Calculated properties

Calculations on MnV₂ (space group No. 139) (ε_biax = -1% in the (110) plane) with DFT (r2SCAN) (remark: without LO-TO splitting) yield a top optical phonon of 376 cm-1.